B2GP-PLYP-D3(BJ)//ωB97X-D3(BJ) run on the gas-phase dissociation Hf(NMe2)2(OiPr) → Hf(NMe2)2 + OiPr (remark: not checked against measurements) finished: BDE(0 K) = 5.12 eV
CCSD(T)//ωB97X-D3(BJ) run on gas-phase dissociation Mo(O)MeCl → Mo(O)Me + Cl (remark: not checked against measurements; some of this molecule's thresholds have a large triples correction) finished: BDE(0 K) = 4.65 eV
ωB97M-V//ωB97X-D3(BJ) run on the gas-phase dissociation IrMeCl → IrCl + CH3 (remark: not checked against measurements; a ground state's spin is unsure) finished: BDE(0 K) = 2.60 eV
r2SCAN-D4//ωB97X-D3(BJ) run on the gas-phase dissociation ScH2(OH) → ScH2 + OH (remark: not checked against measurements) finished: BDE(0 K) = 5.49 eV
ωB97M-V//ωB97X-D3(BJ) run on I atom loss from gaseous ZrI2 to form ZrI (remark: not checked against measurements; a ground state's spin is unsure) finished: BDE(0 K) = 3.80 eV
PBE0-D3(BJ)//ωB97X-D3(BJ) run on gas-phase dissociation Ti(NMe2)2(OH) → Ti(NMe2)2 + OH (remark: not checked against measurements) finished: BDE(0 K) = 5.10 eV
B2GP-PLYP-D3(BJ)//ωB97X-D3(BJ) run on the gas-phase dissociation Bi(NH2)2 → Bi(NH2) + NH2 (remark: not checked against measurements) finished: BDE(0 K) = 1.94 eV
CCSD(T)//ωB97X-D3(BJ) run on the gas-phase dissociation TaCl2(OMe) → TaCl(OMe) + Cl (remark: not checked against measurements; a ground state's spin is unsure) finished: BDE(0 K) = 4.69 eV
ωB97M-V//ωB97X-D3(BJ) run on the gas-phase dissociation MoCl5 → MoCl4 + Cl (remark: not checked against measurements) finished: BDE(0 K) = 1.68 eV
r2SCAN-D4//ωB97X-D3(BJ) run on gas-phase dissociation AlBr3(OMe2) → AlBr3 + Me2O (remark: not checked against measurements) finished: BDE(0 K) = 1.31 eV
r2SCAN-D4//ωB97X-D3(BJ) run on gas-phase dissociation SeH(SiMe3) → Se(SiMe3) + H (remark: not checked against measurements) finished: BDE(0 K) = 3.24 eV
ωB97M-V//ωB97X-D3(BJ) run on the gas-phase dissociation CrO2(OH)2 → CrO2(OH) + OH (remark: not checked against measurements; unsure, as CCSD(T) disagrees; the double hybrid and the other functionals disagree) finished: BDE(0 K) = 3.19 eV
r2SCAN-D4//ωB97X-D3(BJ) run on gas-phase dissociation Hdmpd → dmpd + H, parent molecule: 2,4-dimethyl-1,3-pentadiene, dmpd: 2,4-dimethylpentadienyl radical (remark: not checked against measurements) finished: BDE(0 K) = 3.26 eV
B2GP-PLYP-D3(BJ)//ωB97X-D3(BJ) run on the gas-phase dissociation HfCl2(OH)2 → HfCl2(OH) + OH (remark: not checked against measurements) finished: BDE(0 K) = 5.76 eV
r2SCAN-D4//ωB97X-D3(BJ) run on the gas-phase dissociation ZrCpH3 → ZrH3 + Cp (remark: not checked against measurements) finished: BDE(0 K) = 4.51 eV
CCSD(T)//ωB97X-D3(BJ) run on gas-phase dissociation HfI(NMe2) → Hf(NMe2) + I (remark: not checked against measurements; includes a large, rough spin-orbit shift) finished: BDE(0 K) = 3.68 eV
PBE0-D3(BJ)//ωB97X-D3(BJ) run on I atom loss from gaseous CoI(CO) to form Co(CO) (remark: not checked against measurements) finished: BDE(0 K) = 3.59 eV
r2SCAN-D4//ωB97X-D3(BJ) run on the gas-phase dissociation SiH3(iPr) → SiH3 + iPr (remark: not checked against measurements) finished: BDE(0 K) = 3.05 eV
PBE0-D3(BJ)//ωB97X-D3(BJ) run on gas-phase dissociation Ru(C6H6)(cod) → Ru(cod) + C6H6, cod: 1,5-cyclooctadiene (remark: not checked against measurements) finished: BDE(0 K) = 2.39 eV
PBE0-D3(BJ)//ωB97X-D3(BJ) run on gas-phase dissociation Sn(OMe)2 → Sn(OMe) + OCH3 (remark: not checked against measurements) finished: BDE(0 K) = 3.33 eV
r2SCAN-D4//ωB97X-D3(BJ) run on the gas-phase dissociation HfF3Cl → HfF2Cl + F (remark: not checked against measurements) finished: BDE(0 K) = 6.89 eV
ωB97M-V//ωB97X-D3(BJ) run on gas-phase dissociation BiPh → Bi + Ph (remark: not checked against measurements) finished: BDE(0 K) = 2.32 eV
r2SCAN-D4//ωB97X-D3(BJ) run on gas-phase dissociation CuCl(vtms) → Cu(vtms) + Cl, vtms: vinyltrimethylsilane (remark: not checked against measurements) finished: BDE(0 K) = 5.29 eV
r2SCAN-D4//ωB97X-D3(BJ) run on Br atom loss from gaseous ZrBr4 to form ZrBr3 (remark: not checked against measurements) finished: BDE(0 K) = 4.28 eV
r2SCAN-D4//ωB97X-D3(BJ) run on gas-phase dissociation SiH2(iPr) → SiH2 + iPr (remark: not checked against measurements) finished: BDE(0 K) = 2.53 eV
PBE0-D3(BJ)//ωB97X-D3(BJ) run on F atom loss from gaseous InF3(CO) to form InF2(CO) (remark: not checked against measurements) finished: BDE(0 K) = 4.43 eV
ωB97M-V//ωB97X-D3(BJ) run on Cl atom loss from gaseous MoF5Cl to form MoF5 (remark: not checked against measurements) finished: BDE(0 K) = 1.81 eV
B2GP-PLYP-D3(BJ)//ωB97X-D3(BJ) run on the gas-phase dissociation Bi(NMe2)2 → Bi(NMe2) + NMe2 (remark: not checked against measurements; a ground state's spin is unsure) finished: BDE(0 K) = 1.47 eV
ωB97M-V//ωB97X-D3(BJ) run on gas-phase GaH2(PH3) fragmentation yielding GaH2 and PH3 (remark: not checked against measurements) finished: BDE(0 K) = 0.39 eV
PBE0-D3(BJ)//ωB97X-D3(BJ) run on gas-phase dissociation AlMe2(vinyl) → AlMe(vinyl) + CH3 (remark: not checked against measurements) finished: BDE(0 K) = 3.41 eV
r2SCAN-D4//ωB97X-D3(BJ) run on F atom loss from gaseous SiF2(NH2) to form SiF(NH2) (remark: not checked against measurements) finished: BDE(0 K) = 4.79 eV
PBE0-D3(BJ)//ωB97X-D3(BJ) run on the gas-phase dissociation TiCl3 → TiCl2 + Cl (remark: not checked against measurements) finished: BDE(0 K) = 4.46 eV